First-principles data

According to r2SCAN meta-GGA, Ni6WTi in P-6m2, No. 187 has a modulus of rigidity of 107 GPa and a Young's modulus E of 281 GPa.

At the DFT-LDA level, Ti5Si in R32, No. 155 shows a modulus of rigidity of 53 GPa and a Young's modulus E of 142 GPa.

At the r2SCAN meta-GGA level, GaEuGe in P6_3/mmc, No. 194 shows a modulus of rigidity of 44 GPa and a Young's modulus E of 104 GPa.

At the r2SCAN meta-GGA level, IrSi7O16 in C2 shows a modulus of rigidity of 32 GPa and a Young's modulus E of 71 GPa.

At the r2SCAN meta-GGA level, RuGaO4 in P2_1/c, No. 14 shows a modulus of rigidity of 98 GPa and a Young's modulus E of 256 GPa.

At the r2SCAN+rVV10 level, Na2GeS3 in P21/c shows a modulus of rigidity of 13 GPa and a Young's modulus E of 33 GPa.

According to r2SCAN meta-GGA, Ag2HfS3 in Cmce has a modulus of rigidity of 22 GPa and a Young's modulus E of 61 GPa.

At the r2SCAN meta-GGA level, Cu7Nb6 in R-3m, No. 166 shows a modulus of rigidity of 78 GPa and a Young's modulus E of 205 GPa.

According to r2SCAN+rVV10, MnAsS3 in C2/m, No. 12 has a modulus of rigidity of 19 GPa and a Young's modulus E of 47 GPa.

According to r2SCAN+rVV10, RhBi7Sb24Se48 in Cm, No. 8 has a modulus of rigidity of 9 GPa and a Young's modulus E of 26 GPa.

According to r2SCAN meta-GGA, Al4ZnNi2Hf in I4/mmm, No. 139 has a modulus of rigidity of 87 GPa and a Young's modulus E of 215 GPa.

According to r2SCAN meta-GGA, NbRb2F6 in P-3m1, No. 164 has a modulus of rigidity of 15 GPa and a Young's modulus E of 39 GPa.

At the r2SCAN meta-GGA level, C15 CaPd2 in Fd-3m shows a modulus of rigidity of 40 GPa and a Young's modulus E of 105 GPa.

According to r2SCAN meta-GGA, Ga2Pd3Ba in P6/mmm, No. 191 has a modulus of rigidity of 43 GPa and a Young's modulus E of 114 GPa.

According to r2SCAN meta-GGA, Sc2GeSe in R-3m has a modulus of rigidity of 50 GPa and a Young's modulus E of 125 GPa.

At the DFT (PBEsol) level, Os2ThGe2 in I4/mmm, No. 139 shows a modulus of rigidity of 79 GPa and a Young's modulus E of 207 GPa.

At the r2SCAN+U level, Ca12YFe3Al4Zr8Si4O48 in C2 shows a modulus of rigidity of 64 GPa and a Young's modulus E of 165 GPa.

At the DFT (PBEsol) level, Hf2BBi in P6_3/mmc, No. 194 shows a modulus of rigidity of 66 GPa and a Young's modulus E of 168 GPa.

At the r2SCAN+rVV10 level, HgNi2Se3 in P-3m1 shows a modulus of rigidity of 27 GPa and a Young's modulus E of 71 GPa.

At the r2SCAN meta-GGA level, Mn3Ta in Fm-3m, No. 225 shows a modulus of rigidity of 67 GPa and a Young's modulus E of 166 GPa.

According to r2SCAN+rVV10, ZrSc2N3 in P2/m, No. 10 has a modulus of rigidity of 180 GPa and a Young's modulus E of 431 GPa.

According to r2SCAN meta-GGA, Fe7Nb2Ta4 in R-3m, No. 166 has a modulus of rigidity of 99 GPa and a Young's modulus E of 253 GPa.

According to r2SCAN+rVV10, wurtz-stannite HgCu2SiS4 has a modulus of rigidity of 30 GPa and a Young's modulus E of 80 GPa.

At the r2SCAN meta-GGA level, TaNb3C4 in Cmmm shows a modulus of rigidity of 219 GPa and a Young's modulus E of 535 GPa.